DFT results

Q: What does HSE06 on r2SCAN geometries give for a Ga atom (bonded to 4 O; 2.90 Å from the defect) at an O vacancy (charge +2; the missing O was bonded to 1 Ga and 2 Zn; nearest metals Zn at 2.6 Å, Zn at 2.8 Å, Zn at 2.9 Å, Ga at 2.9 Å and Ga at 3.5 Å) in amorphous InGaZnO4 (remark: such values missed their lab check; a learned potential made the glass)?
A: The C_Q (e²qQ/h) of ⁷¹Ga is -35.3 MHz.